First-principles data

r2SCAN+D3(BJ) gives Nb₂ReWSe₈ in Cm, No. 8 an average distance between Re and its 6 nearest neighbours of 2.521 Å and an average distance between W and its 6 nearest neighbours of 2.536 Å.